Calculated properties

With Boltzmann equation in r2SCAN+rVV10, we obtain for Al₂O₇Si₂ (#15) (temperature: 300, grain: 1) a mean lattice thermal conductivity at 300 K by the Boltzmann equation in r2SCAN of 21.05 W/(m K), a lattice thermal conductivity in its worst direction at 300 K by the Boltzmann equation in r2SCAN of 19.23 W/(m K), a ratio of the best direction's lattice thermal conductivity to the worst's at 300 K by the Boltzmann equation in r2SCAN of 1.20, a mean width of the phonons, as a share of their frequency, at 300 K by the Boltzmann equation in r2SCAN of 0.75 %, a share of the lattice thermal conductivity that is tunnelling between modes at 300 K by the Boltzmann equation in r2SCAN of 2.60 % and a mean lattice thermal conductivity in grains of 1 nm at 300 K by the Boltzmann equation in r2SCAN of 1.82 W/(m K).
With Boltzmann equation in r2SCAN, we obtain for Ba₂S₃ (#14) (temperature: 300, grain: 20) a mean lattice thermal conductivity at 300 K by the Boltzmann equation in r2SCAN of 0.80 W/(m K), a lattice thermal conductivity in its worst direction at 300 K by the Boltzmann equation in r2SCAN of 0.78 W/(m K), a ratio of the best direction's lattice thermal conductivity to the worst's at 300 K by the Boltzmann equation in r2SCAN of 1.06, a mean width of the phonons, as a share of their frequency, at 300 K by the Boltzmann equation in r2SCAN of 5.65 %, a share of the lattice thermal conductivity that is tunnelling between modes at 300 K by the Boltzmann equation in r2SCAN of 27.65 % and a mean lattice thermal conductivity in r2SCAN at 300 K in grains of 20 nm of 0.549 W/(m K).